DFT results

| Compound | Case | Functional | Remark | Result |
|---|---|---|---|---|
| the gas-phase reaction BH2I → BI + H2 | - | r2SCAN+rVV10//PBE0-D3(BJ) | not checked against measurements | reaction enthalpy at 298 K 297.4 kJ/mol |
| gas-phase reaction SnCl3(NEtMe) → SnHCl3 + MeN=CHMe | - | PBE0-D3(BJ) | not checked against measurements | reaction enthalpy at 298 K 87.8 kJ/mol; reaction entropy at 298 K and 1 bar 168 J/(mol K) |
| gas-phase reaction RuO4 + Si(NH2)(OSiH3)3 → RuO3(OSi(OSiH3)3)(NH2) | second reactant: a molecular model of an amino group on oxide; surface modeled: silicon oxynitride | r2SCAN-D4//ωB97X-D3(BJ) | not checked against measurements; a species has a lower, rearranged form | reaction enthalpy at 298 K 28.7 kJ/mol |
| gas-phase reaction AlCpI2 → AlCp + I2 | - | optB88-vdW//PBE0-D3(BJ) | not checked against measurements | reaction enthalpy at 298 K 267.0 kJ/mol |